First-principles data

When PbCd5Te6 [R3, rhombohedral] is calculated with SevenNet-0 (machine-learned potential), the elastic stiffness c44 is 6.87 GPa, the ν_VRH is 0.391, the speed of sound (longitudinal, polycrystalline) is 2.799 km/s, the transverse sound velocity v_t of the polycrystalline aggregate is 1.183 km/s and the θ_D from the mean sound velocity is 118.4 K.